DFT results

baddeleyite-type HfO₂, copper–tin complex (Cuᵢ–Sn_Hf), charge +2, spin 1/2, about C1 symmetry, nucleus: O with 1 Cu at 1.91 Å and 3 Hf at 2.15 to 2.21 Å, 1.91 Å from the atom with the most spin | DD-PBE0 on HSE06 geometries | ¹⁷O Fermi contact term: -38.9 MHz | A_dip(¹⁷O) (A∥ = A_iso + 2A_dip): -16.8 MHz | ¹⁷O quadrupole coupling constant: -3.31 MHz | spin-up minus spin-down electron count in the atom's Voronoi cell: 0.093 electrons
monoclinic O₂Zr (space group P2₁/c), oxygen–titanium complex (Oᵢ–Ti_Zr), charge +1, spin 1/2, about C1 symmetry, nucleus: O with 1 O at 1.35 Å and 3 Zr at 2.20 to 2.78 Å, part of the defect and with the most spin | HSE06 | ¹⁷O Fermi contact term: -46.8 MHz | A_dip(¹⁷O) (A∥ = A_iso + 2A_dip): -102 MHz | spin-up minus spin-down electron count in the atom's Voronoi cell: 0.550 electrons | s contribution to the site's PAW-sphere spin magnetisation: 0.009 electrons | p contribution to the site's PAW-sphere spin magnetisation: 0.494 electrons